Compound & Space group & Theory & Lowest zone-center optical phonon frequency (negative if imaginary) [cm⁻¹] \\
\hline
CaAgTeCl & R$\bar{3}$m & r²SCAN+D3(BJ) & 37.55 \\